Relaxed structures from a DFT study of Cd on W's site in free-standing monolayer 2H-WS2

They can include metastable forms and reference structures, such as a clean host or a free molecule. Learned potentials proposed many of the starting structures, and made any amorphous part.

A slab (CdS72W35, charge +2), relaxed in r2SCAN+rVV10:
108
Lattice="19.0199 0 0 -9.5099 16.4717 0 0 0 19" pbc="T T F"
S 6.34 1.836 7.927
S 9.508 1.834 7.927
S 12.674 1.835 7.931
S -0.004 2.047 7.893
S 4.76 4.572 7.926
S 7.925 4.575 7.929
S 11.089 4.574 7.931
S 14.253 4.571 7.93
S -1.609 4.659 7.922
S 1.602 4.659 7.92
S -3.182 7.337 7.927
S 3.175 7.338 7.926
S 6.343 7.315 7.925
S 9.507 7.315 7.929
S 12.671 7.314 7.926
S -0.003 7.352 7.924
S -4.746 10.047 7.927
S 4.74 10.048 7.928
S -1.583 10.066 7.924
S 1.578 10.067 7.925
S 7.927 10.058 7.929
S 11.086 10.057 7.928
S -6.279 12.748 7.921
S 6.272 12.749 7.924
S -3.144 12.792 7.924
S -0.002 12.804 7.926
S 3.138 12.793 7.927
S -7.738 15.444 7.893
S 7.73 15.444 7.895
S -4.673 15.529 7.921
S 4.666 15.529 7.925
S -1.567 15.552 7.927
S 1.562 15.552 7.93
S 3.14 1.812 7.955
S 15.872 1.812 7.958
S 9.506 12.84 7.957
W 6.372 0.002 9.494
W 9.507 0.006 9.496
W 12.642 0.003 9.498
W 4.751 2.742 9.493
W 7.926 2.745 9.494
W 11.088 2.745 9.496
W 14.262 2.743 9.497
W -1.585 2.868 9.497
W 1.578 2.867 9.495
W -0.003 5.539 9.494
W 3.188 5.516 9.493
W 6.34 5.491 9.493
W 9.507 5.488 9.494
W 12.673 5.491 9.495
W 15.825 5.516 9.495
W -1.59 8.249 9.494
W 1.584 8.249 9.494
W 4.759 8.229 9.494
W 7.921 8.229 9.494
W 11.092 8.229 9.494
W 14.255 8.229 9.494
W 6.323 10.946 9.496
W 12.69 10.946 9.494
W -3.161 10.969 9.494
W -0.003 10.979 9.495
W 3.155 10.969 9.496
W 9.507 10.98 9.495
W -7.818 13.665 9.496
W -4.714 13.698 9.494
W -1.574 13.718 9.495
W 1.567 13.718 9.497
W 4.707 13.698 9.498
W 7.812 13.665 9.498
W -6.237 16.404 9.496
W 6.23 16.404 9.498
Cd 9.507 16.469 9.514
S 3.142 1.813 11.034
S 15.873 1.814 11.038
S 9.508 12.838 11.036
S 6.34 1.836 11.06
S 9.506 1.835 11.064
S 12.673 1.837 11.064
S -0.002 2.056 11.106
S 4.76 4.572 11.059
S 7.924 4.575 11.058
S 11.088 4.576 11.06
S 14.253 4.573 11.062
S -1.609 4.662 11.069
S 1.604 4.661 11.067
S -3.181 7.338 11.062
S 3.175 7.337 11.061
S 6.342 7.314 11.062
S 9.507 7.315 11.059
S 12.671 7.315 11.063
S -0.003 7.352 11.064
S -4.746 10.047 11.062
S 4.74 10.046 11.063
S -1.584 10.066 11.064
S 1.577 10.065 11.065
S 7.927 10.056 11.061
S 11.087 10.056 11.061
S -6.278 12.747 11.068
S 6.272 12.746 11.071
S -3.145 12.792 11.065
S -0.004 12.803 11.066
S 3.137 12.791 11.068
S -7.729 15.441 11.105
S 7.726 15.441 11.107
S -4.671 15.529 11.068
S 4.666 15.529 11.072
S -1.569 15.552 11.063
S 1.56 15.552 11.065

A slab (CdS72W35, net moment 2 μB), relaxed in r2SCAN+rVV10:
108
Lattice="19.0199 0 0 -9.5099 16.4717 0 0 0 19" pbc="T T F"
S 6.344 1.835 7.937
S 9.512 1.834 7.936
S 12.679 1.835 7.937
S 0.003 2.052 7.891
S 4.762 4.576 7.937
S 7.928 4.577 7.938
S 11.095 4.576 7.938
S 14.261 4.575 7.937
S -1.602 4.656 7.931
S 1.605 4.656 7.931
S -3.175 7.34 7.934
S 3.177 7.34 7.933
S 6.345 7.319 7.936
S 9.511 7.318 7.938
S 12.678 7.318 7.936
S 0.001 7.354 7.931
S -4.741 10.052 7.934
S -1.579 10.069 7.933
S 1.581 10.069 7.933
S 4.742 10.051 7.933
S 7.928 10.061 7.936
S 11.094 10.061 7.937
S -6.28 12.756 7.931
S -3.141 12.795 7.932
S 0.001 12.806 7.933
S 3.142 12.794 7.931
S 6.28 12.754 7.93
S -7.734 15.447 7.89
S 7.735 15.444 7.891
S -4.676 15.533 7.931
S 4.677 15.532 7.931
S -1.565 15.552 7.934
S 1.566 15.552 7.934
S 3.152 1.819 7.962
S 15.874 1.817 7.963
S 9.511 12.834 7.962
Cd -0.001 0.001 9.499
W 6.377 -0.001 9.501
W 9.511 0.002 9.501
W 12.645 -0.001 9.501
W 4.757 2.746 9.501
W 7.929 2.747 9.501
W 11.095 2.747 9.501
W 14.267 2.745 9.501
W -1.579 2.854 9.501
W 1.585 2.855 9.501
W -3.186 5.522 9.501
W 0.001 5.544 9.501
W 3.189 5.523 9.501
W 6.344 5.491 9.501
W 9.511 5.49 9.501
W 12.679 5.491 9.501
W -4.756 8.235 9.501
W 4.758 8.235 9.501
W 7.927 8.233 9.501
W 11.096 8.233 9.501
W -1.585 8.251 9.501
W 1.587 8.251 9.501
W 6.322 10.95 9.5
W -6.32 10.95 9.501
W -3.157 10.973 9.501
W 0.001 10.981 9.501
W 3.158 10.973 9.501
W 9.511 10.98 9.5
W -7.83 13.675 9.5
W -4.708 13.7 9.501
W -1.571 13.72 9.501
W 1.572 13.72 9.501
W 4.709 13.699 9.5
W 7.83 13.673 9.5
W -6.247 16.417 9.5
W 6.249 16.413 9.5
S 3.152 1.819 11.039
S 15.874 1.817 11.038
S 9.511 12.834 11.039
S 6.344 1.835 11.065
S 9.512 1.834 11.065
S 12.679 1.835 11.065
S 0.003 2.051 11.109
S 4.762 4.576 11.065
S 7.928 4.577 11.064
S 11.095 4.576 11.064
S 14.261 4.575 11.065
S -1.602 4.656 11.07
S 1.605 4.656 11.071
S -3.175 7.34 11.068
S 3.177 7.34 11.068
S 6.345 7.319 11.065
S 9.511 7.318 11.064
S 12.677 7.318 11.065
S 0.001 7.354 11.07
S -4.741 10.052 11.068
S -1.579 10.069 11.069
S 1.581 10.069 11.069
S 4.742 10.051 11.068
S 7.928 10.061 11.064
S 11.093 10.061 11.065
S -6.28 12.756 11.07
S -3.141 12.795 11.07
S 0.001 12.806 11.069
S 3.142 12.795 11.07
S 6.281 12.755 11.07
S -7.735 15.448 11.11
S 7.735 15.445 11.108
S -4.677 15.533 11.07
S 4.677 15.532 11.07
S -1.565 15.552 11.068
S 1.567 15.552 11.068

A slab (CdS72W35), relaxed in r2SCAN+rVV10:
108
Lattice="19.0199 0 0 -9.5099 16.4717 0 0 0 19" pbc="T T F"
S 6.348 1.829 7.936
S 9.511 1.829 7.937
S 12.685 1.829 7.938
S -0.017 2.072 7.881
S 1.602 4.642 7.937
S 4.763 4.573 7.938
S 7.928 4.572 7.938
S 11.096 4.57 7.939
S 14.264 4.564 7.938
S -1.605 4.677 7.924
S -3.18 7.343 7.935
S 3.175 7.334 7.933
S 6.343 7.314 7.936
S 9.51 7.312 7.937
S 12.677 7.313 7.937
S 0 7.356 7.931
S 4.741 10.047 7.933
S -4.747 10.055 7.933
S -1.586 10.07 7.933
S 1.577 10.065 7.933
S 7.926 10.052 7.938
S 11.095 10.052 7.935
S -6.3 12.763 7.935
S -3.154 12.797 7.932
S -0.009 12.802 7.933
S 3.135 12.786 7.931
S 6.286 12.755 7.937
S 7.7 15.442 7.879
S -7.786 15.473 7.916
S -4.696 15.539 7.935
S -1.576 15.548 7.934
S 1.556 15.546 7.935
S 4.652 15.515 7.923
S 3.163 1.832 7.952
S 15.903 1.794 7.98
S 9.501 12.809 7.951
Cd 18.967 0.022 9.5
W 4.763 2.741 9.501
W 7.928 2.743 9.501
W 11.097 2.739 9.501
W 14.277 2.733 9.501
W 1.616 2.831 9.501
W -1.545 2.89 9.501
W -3.19 5.523 9.501
W -0.004 5.547 9.501
W 3.186 5.518 9.501
W 6.345 5.488 9.501
W 9.512 5.485 9.501
W 12.681 5.484 9.501
W 1.586 8.248 9.501
W 4.756 8.23 9.501
W 7.925 8.226 9.501
W 11.094 8.227 9.501
W 14.259 8.237 9.501
W -1.588 8.253 9.501
W 6.319 10.946 9.5
W -3.165 10.975 9.501
W -0.005 10.979 9.501
W 3.155 10.966 9.501
W 9.513 10.97 9.5
W 12.693 10.951 9.501
W 7.862 13.65 9.5
W -7.867 13.683 9.501
W -4.723 13.703 9.501
W -1.581 13.717 9.501
W 1.564 13.713 9.501
W 4.699 13.694 9.5
W -6.276 16.435 9.501
W 6.23 16.357 9.5
W -3.141 16.468 9.501
W -0.008 16.469 9.501
W 3.127 16.464 9.501
S 15.903 1.794 11.021
S 9.5 12.81 11.049
S 3.163 1.832 11.05
S 6.348 1.829 11.067
S 9.511 1.829 11.065
S 12.686 1.829 11.064
S -0.017 2.072 11.12
S 1.602 4.642 11.065
S 4.763 4.574 11.064
S 7.928 4.572 11.065
S 11.096 4.57 11.063
S 14.264 4.563 11.064
S -1.605 4.677 11.078
S -3.18 7.343 11.067
S 3.175 7.334 11.069
S 6.343 7.314 11.066
S 9.51 7.312 11.065
S 12.677 7.313 11.065
S 0 7.356 11.071
S 4.741 10.048 11.068
S -4.748 10.055 11.069
S -1.586 10.07 11.069
S 1.577 10.066 11.069
S 7.926 10.053 11.064
S 11.095 10.053 11.066
S -6.301 12.763 11.067
S -3.154 12.797 11.07
S -0.008 12.802 11.069
S 3.135 12.786 11.071
S 6.286 12.756 11.064
S 7.7 15.442 11.121
S -7.787 15.473 11.085
S -4.697 15.539 11.067
S -1.575 15.548 11.069
S 1.556 15.546 11.067
S 4.652 15.515 11.077

A slab (CdS72W35, charge +1, net moment 1 μB), relaxed in r2SCAN+rVV10:
108
Lattice="19.0199 0 0 -9.5099 16.4717 0 0 0 19" pbc="T T F"
S 6.349 1.835 7.934
S 9.51 1.835 7.933
S 12.678 1.835 7.936
S -0.003 2.028 7.897
S 1.604 4.643 7.931
S 4.764 4.58 7.934
S 7.929 4.577 7.935
S 11.093 4.575 7.936
S 14.258 4.571 7.934
S -1.605 4.653 7.927
S -3.179 7.335 7.933
S -0.002 7.348 7.929
S 3.173 7.334 7.931
S 6.344 7.318 7.933
S 9.509 7.319 7.936
S 12.674 7.317 7.934
S 4.736 10.044 7.933
S -4.746 10.05 7.933
S -1.585 10.066 7.931
S 1.575 10.063 7.931
S 7.928 10.062 7.936
S 11.088 10.063 7.935
S 6.263 12.742 7.927
S -6.281 12.754 7.928
S -3.147 12.795 7.93
S -0.007 12.803 7.931
S 3.131 12.789 7.93
S 7.698 15.425 7.881
S -7.752 15.452 7.896
S -4.686 15.538 7.931
S 4.657 15.524 7.928
S -1.571 15.552 7.932
S 1.558 15.55 7.933
S 3.17 1.829 7.951
S 15.877 1.802 7.964
S 9.5 12.85 7.966
W 6.373 0 9.499
W 9.504 0.003 9.5
W 12.637 -0.001 9.501
W 7.93 2.748 9.5
W 11.092 2.745 9.5
W 14.268 2.742 9.5
W 1.605 2.835 9.499
W 4.764 2.75 9.499
W -1.563 2.856 9.499
W -0.002 5.536 9.499
W 3.187 5.518 9.499
W 6.345 5.492 9.499
W 9.51 5.491 9.5
W 12.677 5.489 9.5
W 15.829 5.514 9.499
W -1.589 8.247 9.499
W 1.583 8.245 9.499
W 4.755 8.228 9.5
W 7.924 8.233 9.5
W 11.093 8.234 9.5
W 14.258 8.231 9.499
W 6.318 10.944 9.5
W -3.162 10.971 9.5
W -0.005 10.977 9.5
W 3.151 10.966 9.5
W 9.509 10.986 9.5
W 12.691 10.951 9.5
W -7.816 13.689 9.5
W -4.716 13.701 9.5
W -1.577 13.72 9.5
W 1.563 13.717 9.5
W 4.699 13.693 9.501
W 7.8 13.664 9.501
W -6.251 16.444 9.5
W 6.224 16.397 9.499
Cd 9.476 16.448 9.498
S 3.17 1.829 11.048
S 15.877 1.802 11.034
S 9.5 12.85 11.035
S 6.349 1.835 11.065
S 9.509 1.835 11.066
S 12.678 1.835 11.064
S -0.003 2.028 11.101
S 1.604 4.642 11.067
S 4.764 4.58 11.065
S 7.929 4.577 11.064
S 11.093 4.575 11.063
S 14.259 4.571 11.065
S -1.605 4.653 11.071
S -3.179 7.335 11.066
S -0.002 7.347 11.069
S 3.173 7.334 11.068
S 6.344 7.317 11.066
S 9.509 7.318 11.063
S 12.674 7.317 11.066
S -4.746 10.05 11.066
S 4.736 10.044 11.067
S -1.585 10.065 11.068
S 1.574 10.063 11.069
S 7.929 10.061 11.064
S 11.088 10.063 11.065
S 6.263 12.742 11.074
S -6.281 12.754 11.072
S -3.147 12.795 11.069
S -0.008 12.803 11.069
S 3.131 12.788 11.071
S 7.7 15.426 11.119
S -7.751 15.452 11.103
S -4.686 15.538 11.068
S 4.658 15.524 11.073
S -1.571 15.552 11.068
S 1.557 15.55 11.068

A slab (CdS72W35, charge +1, net moment 3 μB), relaxed in r2SCAN+rVV10:
108
Lattice="19.0199 0 0 -9.5099 16.4717 0 0 0 19" pbc="T T F"
S 6.347 1.836 7.94
S 9.515 1.835 7.94
S 12.686 1.834 7.939
S 0.011 2.054 7.892
S 4.764 4.579 7.939
S 7.931 4.577 7.942
S 11.099 4.575 7.942
S 14.267 4.572 7.939
S -1.597 4.655 7.932
S 1.608 4.659 7.93
S -3.173 7.339 7.938
S 3.178 7.342 7.937
S 6.347 7.319 7.94
S 9.514 7.318 7.942
S 12.681 7.317 7.94
S 0.002 7.355 7.935
S -4.744 10.056 7.938
S -1.581 10.071 7.937
S 1.58 10.07 7.937
S 4.742 10.052 7.937
S 7.928 10.06 7.939
S 11.095 10.061 7.94
S -6.287 12.765 7.932
S -3.146 12.799 7.936
S -0.001 12.808 7.937
S 3.142 12.795 7.935
S 6.281 12.752 7.93
S 7.736 15.437 7.892
S -7.746 15.457 7.891
S -4.686 15.537 7.932
S 4.68 15.53 7.932
S -1.569 15.555 7.938
S 1.568 15.553 7.937
S 3.159 1.825 7.96
S 15.884 1.812 7.965
S 9.511 12.828 7.961
W 6.37 0.001 9.502
W 9.512 0.004 9.502
W 12.65 -0.001 9.502
Cd 19.014 0.003 9.497
W 4.762 2.75 9.502
W 7.932 2.748 9.502
W 11.1 2.745 9.502
W 14.275 2.742 9.502
W -1.567 2.854 9.501
W 1.597 2.858 9.501
W -3.182 5.519 9.502
W 0.005 5.544 9.502
W 3.19 5.525 9.502
W 6.346 5.492 9.502
W 9.516 5.49 9.502
W 12.684 5.49 9.502
W -4.756 8.235 9.502
W 4.76 8.235 9.502
W 7.929 8.234 9.502
W 11.098 8.232 9.502
W -1.585 8.252 9.502
W 1.588 8.252 9.503
W 6.322 10.949 9.502
W -6.324 10.958 9.502
W -3.161 10.976 9.503
W 0 10.983 9.503
W 3.159 10.974 9.502
W 9.511 10.977 9.502
W -7.842 13.674 9.501
W -4.716 13.706 9.502
W -1.574 13.724 9.503
W 1.572 13.721 9.502
W 4.712 13.698 9.502
W 7.833 13.663 9.501
W -6.25 16.43 9.501
W 6.255 16.404 9.501
S 3.159 1.824 11.042
S 15.885 1.812 11.037
S 9.511 12.829 11.042
S 6.346 1.836 11.064
S 9.515 1.835 11.065
S 12.686 1.833 11.064
S 0.011 2.052 11.108
S 4.764 4.579 11.065
S 7.931 4.577 11.063
S 11.1 4.575 11.063
S 14.267 4.571 11.065
S -1.597 4.654 11.071
S 1.608 4.657 11.073
S -3.173 7.339 11.067
S 3.178 7.341 11.068
S 6.347 7.319 11.064
S 9.514 7.318 11.063
S 12.681 7.317 11.065
S 0.002 7.354 11.07
S -4.744 10.056 11.067
S -1.581 10.071 11.068
S 1.581 10.07 11.069
S 4.743 10.052 11.068
S 7.929 10.06 11.065
S 11.095 10.061 11.064
S -6.288 12.766 11.072
S -3.146 12.8 11.069
S -0.001 12.808 11.069
S 3.143 12.796 11.07
S 6.281 12.753 11.073
S 7.738 15.439 11.108
S -7.748 15.458 11.109
S -4.687 15.538 11.072
S 4.681 15.53 11.071
S -1.569 15.556 11.067
S 1.569 15.553 11.067

A slab (CdS72W35, charge +2), relaxed in HSE06:
108
Lattice="18.9535 0 0 -9.4768 16.4142 0 0 0 19" pbc="T T F"
S 6.321 1.831 7.935
S 9.477 1.83 7.933
S 12.632 1.832 7.935
S 0 2.056 7.899
S 4.747 4.558 7.935
S 7.9 4.561 7.936
S 11.053 4.561 7.936
S 14.206 4.559 7.935
S -1.6 4.651 7.926
S 1.6 4.651 7.926
S -3.167 7.315 7.933
S 0 7.331 7.931
S 3.167 7.314 7.933
S 6.323 7.292 7.933
S 9.477 7.292 7.936
S 12.63 7.292 7.933
S -4.726 10.014 7.933
S -1.574 10.034 7.931
S 1.575 10.034 7.931
S 4.726 10.014 7.933
S 7.902 10.024 7.935
S 11.051 10.023 7.935
S -6.248 12.702 7.926
S -3.128 12.748 7.931
S 3.128 12.749 7.931
S 6.249 12.703 7.925
S 0 12.761 7.931
S -7.695 15.385 7.899
S 7.697 15.387 7.9
S -4.649 15.474 7.926
S -1.558 15.5 7.933
S 1.559 15.5 7.933
S 4.649 15.474 7.925
S 3.131 1.807 7.966
S 15.821 1.809 7.965
S 9.477 12.797 7.965
Cd 0.002 0 9.508
W 6.353 0.003 9.497
W 9.477 0.008 9.496
W 12.6 0.003 9.497
W 4.74 2.736 9.497
W 7.901 2.737 9.497
W 11.052 2.737 9.497
W 14.213 2.737 9.497
W -1.576 2.871 9.498
W 1.575 2.871 9.498
W 0 5.525 9.497
W 3.179 5.5 9.497
W 6.321 5.474 9.497
W 9.476 5.471 9.497
W 12.632 5.474 9.497
W 15.774 5.501 9.497
W -1.582 8.223 9.497
W 1.582 8.223 9.496
W 4.745 8.203 9.496
W 7.897 8.203 9.497
W 11.056 8.203 9.497
W 14.208 8.203 9.497
W -3.146 10.932 9.497
W 0 10.943 9.496
W 3.146 10.932 9.496
W 6.303 10.911 9.497
W 9.477 10.941 9.497
W 12.651 10.91 9.497
W -7.778 13.614 9.498
W 7.779 13.614 9.498
W -4.691 13.651 9.497
W -1.564 13.672 9.497
W 1.564 13.673 9.496
W 4.692 13.652 9.497
W -6.203 16.343 9.498
W 6.203 16.344 9.497
S 3.132 1.808 11.03
S 15.82 1.809 11.03
S 9.477 12.797 11.03
S 6.322 1.831 11.058
S 9.477 1.83 11.06
S 12.631 1.832 11.058
S 0 2.062 11.101
S 4.747 4.559 11.058
S 7.9 4.561 11.057
S 11.053 4.561 11.057
S 14.206 4.559 11.058
S -1.601 4.652 11.069
S 1.6 4.652 11.069
S -3.167 7.315 11.06
S 0 7.331 11.063
S 3.167 7.315 11.06
S 6.323 7.292 11.06
S 9.477 7.291 11.057
S 12.63 7.292 11.06
S -4.725 10.013 11.06
S -1.574 10.033 11.062
S 1.575 10.034 11.062
S 4.726 10.014 11.06
S 7.902 10.023 11.058
S 11.051 10.023 11.059
S -6.248 12.702 11.069
S -3.127 12.748 11.063
S 3.128 12.748 11.062
S 6.248 12.702 11.069
S 0 12.761 11.062
S -7.69 15.383 11.101
S 7.693 15.384 11.1
S -4.647 15.473 11.069
S -1.558 15.5 11.06
S 1.558 15.5 11.06
S 4.648 15.474 11.069

A slab (CdS72W35, charge +1, net moment 1 μB), relaxed in HSE06:
108
Lattice="18.9535 0 0 -9.4768 16.4142 0 0 0 19" pbc="T T F"
S 6.332 1.831 7.94
S 9.48 1.83 7.939
S 12.636 1.83 7.941
S 0.003 2.033 7.901
S -1.595 4.642 7.932
S 1.603 4.631 7.935
S 4.753 4.568 7.94
S 7.905 4.564 7.94
S 11.057 4.562 7.941
S 14.212 4.557 7.939
S -3.165 7.312 7.938
S 0.001 7.325 7.935
S 3.165 7.311 7.937
S 6.325 7.295 7.939
S 9.479 7.295 7.942
S 12.633 7.294 7.939
S -4.726 10.017 7.939
S -1.577 10.032 7.936
S 1.571 10.029 7.936
S 4.721 10.01 7.938
S 7.904 10.028 7.942
S 11.052 10.03 7.94
S -6.254 12.712 7.933
S 3.12 12.744 7.935
S 6.238 12.696 7.931
S -3.133 12.753 7.936
S -0.005 12.76 7.936
S -7.713 15.398 7.901
S 7.663 15.366 7.888
S -4.665 15.486 7.936
S -1.563 15.499 7.937
S 1.553 15.497 7.938
S 4.637 15.468 7.93
S 3.168 1.828 7.957
S 15.826 1.796 7.972
S 9.469 12.808 7.973
W 6.355 0.002 9.501
W 9.473 0.005 9.501
W 12.594 -0.001 9.501
W 4.755 2.745 9.5
W 7.907 2.742 9.501
W 11.057 2.738 9.5
W 14.221 2.735 9.5
W 1.609 2.831 9.5
W -1.55 2.853 9.5
W -3.176 5.497 9.5
W 0.002 5.52 9.5
W 3.179 5.502 9.5
W 6.328 5.476 9.501
W 9.481 5.474 9.501
W 12.637 5.472 9.5
W -1.58 8.22 9.5
W 1.581 8.218 9.5
W 4.741 8.202 9.501
W 7.9 8.207 9.501
W 11.057 8.207 9.501
W 14.212 8.205 9.501
W -6.303 10.915 9.501
W -3.147 10.935 9.501
W -0.003 10.941 9.501
W 3.142 10.929 9.501
W 6.296 10.907 9.501
W 9.479 10.948 9.501
W -7.779 13.646 9.501
W 4.681 13.645 9.501
W 7.767 13.612 9.501
W -4.696 13.655 9.501
W -1.569 13.674 9.501
W 1.559 13.67 9.501
W 6.195 16.335 9.5
W -6.22 16.391 9.501
Cd 9.448 16.395 9.498
S 3.167 1.828 11.044
S 15.826 1.796 11.028
S 9.469 12.808 11.029
S 6.332 1.831 11.061
S 9.48 1.83 11.062
S 12.637 1.83 11.06
S 0.002 2.032 11.098
S -1.595 4.642 11.068
S 1.602 4.63 11.065
S 4.752 4.568 11.061
S 7.905 4.564 11.061
S 11.058 4.562 11.06
S 14.213 4.557 11.061
S -3.164 7.312 11.062
S 0.001 7.324 11.065
S 3.165 7.311 11.065
S 6.325 7.295 11.062
S 9.479 7.295 11.06
S 12.633 7.293 11.062
S -4.726 10.017 11.063
S -1.577 10.032 11.065
S 1.571 10.029 11.065
S 4.721 10.01 11.064
S 7.904 10.028 11.061
S 11.052 10.03 11.062
S -6.254 12.712 11.069
S 3.12 12.744 11.067
S 6.238 12.696 11.071
S -3.133 12.752 11.066
S -0.005 12.759 11.065
S -7.714 15.399 11.1
S 7.663 15.367 11.112
S -4.665 15.486 11.066
S -1.562 15.499 11.065
S 1.553 15.497 11.064
S 4.638 15.468 11.071

A slab (CdS72W35, net moment 2 μB), relaxed in HSE06:
108
Lattice="18.9535 0 0 -9.4768 16.4142 0 0 0 19" pbc="T T F"
S 6.322 1.829 7.941
S 9.478 1.828 7.94
S 12.634 1.828 7.94
S 0.002 2.057 7.896
S -1.597 4.644 7.934
S 1.6 4.645 7.934
S 4.745 4.561 7.941
S 7.9 4.56 7.941
S 11.055 4.56 7.941
S 14.211 4.559 7.941
S -3.165 7.315 7.937
S 0 7.331 7.935
S 3.165 7.316 7.937
S 6.322 7.293 7.941
S 9.477 7.292 7.942
S 12.633 7.292 7.94
S -4.725 10.017 7.938
S -1.575 10.034 7.936
S 1.574 10.034 7.936
S 4.723 10.015 7.937
S 7.899 10.024 7.941
S 11.054 10.025 7.941
S -6.258 12.71 7.936
S -3.131 12.75 7.935
S 3.128 12.748 7.935
S 6.254 12.706 7.934
S -0.001 12.761 7.936
S -7.7 15.388 7.895
S 7.695 15.382 7.895
S -4.659 15.478 7.935
S -1.561 15.497 7.938
S 1.559 15.497 7.937
S 4.656 15.475 7.934
S 3.142 1.813 7.967
S 15.819 1.809 7.969
S 9.477 12.786 7.967
W 6.354 -0.001 9.5
W 9.476 0.002 9.5
Cd 18.95 0 9.498
W 4.741 2.738 9.5
W 7.901 2.737 9.5
W 11.055 2.737 9.5
W 14.216 2.735 9.5
W -1.571 2.851 9.5
W 1.581 2.851 9.5
W -3.176 5.504 9.5
W 0.001 5.528 9.5
W 3.177 5.506 9.5
W 6.322 5.472 9.5
W 9.478 5.471 9.5
W 12.634 5.471 9.5
W -1.581 8.223 9.5
W 1.581 8.223 9.5
W 4.74 8.206 9.5
W 7.898 8.203 9.5
W 11.056 8.203 9.5
W 14.213 8.206 9.5
W -6.299 10.912 9.501
W -3.147 10.934 9.5
W -0.001 10.943 9.5
W 3.145 10.933 9.5
W 6.297 10.909 9.5
W 9.476 10.939 9.5
W -7.802 13.623 9.5
W 4.689 13.649 9.5
W 7.797 13.619 9.5
W -4.692 13.652 9.501
W -1.566 13.672 9.5
W 1.564 13.671 9.5
W 6.222 16.349 9.499
W -6.223 16.358 9.501
W 3.122 16.412 9.5
S 3.142 1.814 11.033
S 15.819 1.809 11.03
S 9.476 12.786 11.033
S 6.322 1.829 11.059
S 9.478 1.828 11.06
S 12.634 1.828 11.059
S 0.002 2.057 11.103
S -1.597 4.644 11.065
S 1.6 4.645 11.066
S 4.745 4.561 11.059
S 7.9 4.56 11.059
S 11.055 4.56 11.058
S 14.211 4.558 11.059
S -3.165 7.315 11.062
S 0 7.331 11.065
S 3.165 7.316 11.063
S 6.322 7.293 11.06
S 9.477 7.292 11.059
S 12.633 7.292 11.06
S -4.725 10.016 11.063
S -1.575 10.034 11.064
S 1.574 10.034 11.064
S 4.723 10.015 11.063
S 7.899 10.024 11.06
S 11.054 10.024 11.06
S -6.258 12.71 11.066
S -3.13 12.75 11.065
S 3.128 12.748 11.065
S 6.254 12.706 11.066
S -0.001 12.761 11.064
S -7.702 15.389 11.105
S 7.696 15.383 11.104
S -4.659 15.478 11.066
S -1.56 15.497 11.063
S 1.559 15.497 11.063
S 4.656 15.475 11.065

A slab (CdS72W35), relaxed in HSE06:
108
Lattice="18.9535 0 0 -9.4768 16.4142 0 0 0 19" pbc="T T F"
S 6.328 1.828 7.94
S 9.482 1.826 7.94
S 12.645 1.825 7.941
S 0.004 2.069 7.893
S 1.604 4.645 7.933
S 4.75 4.565 7.941
S 7.905 4.559 7.941
S 11.061 4.556 7.942
S 14.218 4.551 7.941
S -1.594 4.657 7.932
S -3.165 7.318 7.938
S 0.002 7.335 7.934
S 3.166 7.317 7.936
S 6.324 7.291 7.94
S 9.481 7.288 7.941
S 12.636 7.289 7.94
S -4.729 10.021 7.937
S -1.579 10.038 7.936
S 1.572 10.035 7.936
S 4.723 10.013 7.936
S 7.897 10.018 7.941
S 11.057 10.019 7.941
S -6.273 12.721 7.937
S 3.125 12.745 7.935
S 6.256 12.702 7.933
S -3.14 12.755 7.936
S -0.006 12.762 7.936
S -7.736 15.408 7.898
S 7.686 15.376 7.893
S -4.677 15.486 7.937
S -1.567 15.498 7.937
S 1.556 15.495 7.938
S 4.647 15.465 7.932
S 3.158 1.823 7.961
S 15.846 1.794 7.979
S 9.476 12.767 7.961
W 6.348 -0.001 9.5
W 9.473 0.001 9.5
Cd 18.929 0.014 9.499
W 4.749 2.741 9.5
W 7.906 2.737 9.5
W 11.063 2.733 9.5
W 14.229 2.727 9.5
W 1.609 2.85 9.5
W -1.541 2.871 9.5
W -3.174 5.505 9.5
W 0.003 5.533 9.5
W 3.18 5.51 9.5
W 6.326 5.472 9.5
W 9.482 5.468 9.5
W 12.641 5.467 9.5
W -4.741 8.209 9.5
W -1.581 8.227 9.5
W 1.582 8.225 9.5
W 4.741 8.205 9.5
W 7.901 8.199 9.5
W 11.059 8.198 9.5
W -6.302 10.916 9.5
W -3.152 10.938 9.5
W -0.004 10.945 9.5
W 3.144 10.931 9.5
W 6.295 10.905 9.5
W 9.477 10.93 9.5
W -7.828 13.627 9.5
W 4.686 13.645 9.5
W 7.813 13.595 9.5
W -4.704 13.658 9.5
W -1.572 13.674 9.5
W 1.561 13.669 9.5
W 6.22 16.312 9.5
W -6.239 16.379 9.5
W 3.122 16.41 9.5
S 3.158 1.823 11.039
S 15.846 1.794 11.021
S 9.476 12.767 11.039
S 6.328 1.828 11.059
S 9.482 1.826 11.06
S 12.645 1.825 11.059
S 0.004 2.069 11.107
S 1.604 4.645 11.067
S 4.75 4.565 11.059
S 7.905 4.559 11.059
S 11.061 4.556 11.058
S 14.218 4.551 11.059
S -1.594 4.657 11.068
S -3.165 7.318 11.062
S 0.001 7.335 11.066
S 3.166 7.317 11.064
S 6.324 7.291 11.06
S 9.481 7.288 11.059
S 12.636 7.289 11.06
S -4.729 10.021 11.063
S -1.579 10.038 11.064
S 1.571 10.035 11.064
S 4.723 10.013 11.064
S 7.898 10.018 11.059
S 11.057 10.019 11.059
S -6.273 12.721 11.063
S 3.125 12.745 11.066
S 6.256 12.702 11.067
S -3.14 12.755 11.064
S -0.006 12.762 11.064
S -7.736 15.408 11.101
S 7.687 15.376 11.107
S -4.677 15.486 11.063
S -1.567 15.498 11.063
S 1.556 15.496 11.062
S 4.647 15.465 11.069
